{"formula": "H2GaCl5", "sg": "P1, no. 1", "xc": "r2SCAN+D3(BJ)-ATM", "ΔH_f [eV atom⁻¹]": -0.97}
{"formula": "PbSn3TeSe3", "sg": "Amm2, no. 38", "xc": "r2SCAN meta-GGA", "ΔH_f [eV atom⁻¹]": -0.43}
{"formula": "Ag2ZnSiSeS3", "sg": "P1", "xc": "DFT-LDA", "ΔH_f [eV atom⁻¹]": -0.54}
{"formula": "NaCa2InCl6", "sg": "R3", "xc": "r2SCAN meta-GGA", "ΔH_f [eV atom⁻¹]": -2.24}